Simulation summary

## MgS (R3m)
HSE06+D3 results
calculated minimum direct energy gap: 4.50 eV
D_calc: 2.77 g/cm^3
E_hull (compound itself excluded from the hull): 60 meV/atom
experimental value: MgS (Fm-3m): density 2.68 g/cm³ (pycnometry)